Computed values

| compound | system | theory | remark | result |
|---|---|---|---|---|
| amorphous SiO2 with 4.1 OH per nm² | C atom (in C3H9HfNO; bonded to 3 H and C) of the adsorbed product of the step (O)2Hf(NEtMe)2* + H2O → (O)2Hf(NEtMe)(OH)* + HNEtMe (earlier: Hf(NEtMe)4 binds at O-H and loses NEtMe as HNEtMe, then the grafted group loses NEtMe as HNEtMe to another O-H), coverage 0.69 per nm² | PBEsol ΔSCF on r2SCAN+rVV10 geometries | its lab check passed, but had no case like this; one small patch, and a learned potential made the glass; the surface is metastable, as it has a lower form; the product may have lower forms | core-level C 1s binding energy (from the vacuum level of the adsorbate-free surface, calibrated to one measured line) 289.96 eV |
| Ir(111), with a quarter layer of O in fcc hollows (2×2) | C atom (in C4O4W; bonded to O and W; one of 3 alike) of reacted W(CO)6 (split into C4O4W (on Ir and O) and 2 × CO (on Ir)), coverage 0.98 per nm² | r2SCAN ΔSCF on r2SCAN+rVV10 geometries | its lab check passed, but had no case like this; other products may be lower | core-level C 1s binding energy (from the Fermi level, calibrated to one measured line) 285.34 eV |
| hydroxylated monoclinic HfO2(-111), with 2.3 terminal OH and 2.3 bridging OH per nm² | C atom (in C8H13HfO; bonded to 3 H and Hf, and to Hf of the surface) of the adsorbed product of the step O-H* + Hf(MeCp)2Me(OMe) → O-Hf(MeCp)Me(OMe)* + MeCpH, coverage 0.76 per nm² | PBEsol ΔSCF on r2SCAN+rVV10 geometries | its lab check passed, but had no case like this; the product may have lower forms | core-level C 1s binding energy (from the vacuum level of the adsorbate-free surface, calibrated to one measured line) 288.43 eV |
| Si(111) slab with every first-layer Si singly terminated by H | C atom (in C5H3F6O2; bonded to 2 C and O) of reacted hexafluoroacetylacetone (enol) (turned into C5H3F6O2 (with H from the slab, on Si)), adsorbed at an areal density of 0.87/nm² | PBEsol ΔSCF on r2SCAN+rVV10 geometries | its lab check passed, but had no case like this; other products may be lower | core-level C 1s binding energy (from the vacuum level of the adsorbate-free surface, calibrated to one measured line) 291.59 eV |
| clean Ru(0001) surface | C atom (bonded to 3 H and C) of intact adsorbed RuCpEt(CO)2, adsorbed at an areal density of 0.99/nm² | RPBE ΔSCF on r2SCAN+rVV10 geometries | its lab check passed, but had no case like this; at best metastable, as a reacted form is lower; the hole is probably overscreened in this small cell; a charge-transfer final state, so the main line may lie higher | core-level C 1s binding energy (from the Fermi level, calibrated to one measured line) 284.60 eV |
| O(2×1)/Mo(110) with threefold-hollow adsorption at θ_O = 0.5 | C atom (bonded to H, O and C, and to 2 Mo of the surface) of intact adsorbed butanal, adsorbed at an areal density of 0.89/nm² | PBEsol ΔSCF on r2SCAN+rVV10 geometries | its lab check passed, but had no case like this | core-level C 1s binding energy (from the Fermi level, calibrated to one measured line) 285.05 eV |